First-principles data

compound & space group & case & theory & result \\
\hline
Zn3CoF8 & No. 12 & - & DFT (r2SCAN) & average distance between Zn and its 6 nearest neighbours 2.036 Å \\
IrPdZnSn & I-4m2 & (100) surface, 6.2 Å film & SevenNet-0 (machine-learned potential) & surface energy σ 0.90 J/m2 \\